monoclinic NbO4Y, Pd_Nb center, on 1 of 8 sublattice sites
functional: vdW-DF-C09
remark: doubtful: it includes the strain energy of another functional's geometry
substitution energy: 10.57 eV

orthorhombic Co6MoNb (Pmm2), W_Mo center, on 1 of 4 sublattice sites
functional: r2SCAN+rVV10
remark: doubtful: it includes the strain energy of another functional's geometry
substitution energy: -0.07 eV

rhombohedral Al7As3P4 (R3), S_P center (site 2 of 2), on 1 of 12 sublattice sites
functional: PET-OMat-S (machine-learned potential)
substitution energy: -0.30 eV

In6Ga2As7Sb (Cm), Mg substituting for In (site 2 of 6), 1 in 18
functional: r²SCAN
substitution energy: -0.04 eV

trigonal AgCu2In2Ni (P3m1), Pd_Ag center, on 1 of 6 sublattice sites
functional: r2SCAN+SOC
substitution energy: -0.81 eV

cubic Pb6SrY (Fm-3m), Ga_Pb center, on 1 of 24 sublattice sites
functional: MS1
substitution energy: 0.25 eV

GeS2 (I-42d), W substituting for Ge, 1 in 10
functional: MS2
substitution energy: 1.42 eV

trigonal Ca3Cu2Sb4Zn2 (P-3m1), Li_Zn center, on 1 of 6 sublattice sites
functional: HSE06
substitution energy: -0.61 eV